Computed values

InGaZnO₄ with an amorphous structure, Ga atom (bonded to 5 O; 2.60 Å from the defect) at an O vacancy holding two H (charge +2; as one H on metal and a hydroxyl; the missing O was bonded to 3 In and 1 Zn; nearest metals Zn at 1.7 Å, In at 2.2 Å, In at 2.3 Å, In at 2.5 Å and Zn at 3.0 Å) / DFT-r2SCAN (remark: not checked against measurements; a learned potential made the glass; without the cell's charged background, about 0.2 eV higher per unit of positive charge; with the core hole its sign may differ) / Ga 1s binding energy shift without final-state effects, relative to the Ga average in the defect-free film -0.31 eV / Ga 1s binding energy shift in the initial-state approximation, relative to the same atom without the defect 0.23 eV